Cs2K2H3Br (space group Pmmm) by DFT (r2SCAN) => mean distance from K to its 6 nearest neighbours 3.232 Å
K2CaSnO4 (space group P2/m, no. 10) by DFT (r2SCAN) => mean distance from K to its 6 nearest neighbours 2.740 Å
CsK2Co3Se6 (space group C2/m) by hybrid DFT (HSE06) => mean distance from K to its 6 nearest neighbours 3.319 Å, mean distance from Cs to its 6 nearest neighbours 3.357 Å